formula & symmetry & theory & result \\
\hline
Ta2NbCN2 & Imm2 & PBE & cell volume per atom 12 Å³ per atom \\
K2Na2PBr & P4mm & MS2 & CBM effective mass 0.20 m₀ \\